Simulation summary

When AcPdScTe3 (space group P21/m) is calculated with r²SCAN+rVV10, the mean Bader effective charge Q$_{B}$ of Pd is -0.40 e, the mean Bader effective charge Q$_{B}$ of Sc is 1.66 e, the mean Bader effective charge Q$_{B}$ of Ac is 1.83 e and the mean Bader effective charge Q$_{B}$ of Te is -1.03 e. When Ti$_{2}$Ni$_{5}$Cu (space group I4/mmm) is calculated with r²SCAN, the bare Drude plasma energy is 2.64 eV, the lowest plasmon energy is 13.11 eV, the solar absorptance α$_{s}$ (opaque) is 39 %, the visible light transmittance of a 10 nm film is 9 %, the hyperbolic bandwidth is 0.00 eV and the average imaginary part of the interband relative permittivity (800–2500 nm) is 23.